DFT results

- K2InH5 in P4/mmm: DFT (PBEsol) bulk modulus 17 GPa
- PtZn2Ga in P63/mmc: PET-OMat-S (machine-learned potential) bulk modulus 113 GPa